Simulation summary

r2SCAN+rVV10 run on Cl-terminated α-cristobalite SiO2(101) (4.9 Cl/nm²), reaction Cl* + MoOCl4 → MoOCl5* (bound by one of its O in the place of that Cl), 1.63 nm² supercell finished: q_B(reacting Si, TS) from Bader charge analysis = 3.30 e, q_B(reacting Cl, TS) from Bader charge analysis = -0.65 e, q_B(reacting Mo, TS) from Bader charge analysis = 2.38 e, q_B(reacting O, TS) from Bader charge analysis = -0.95 e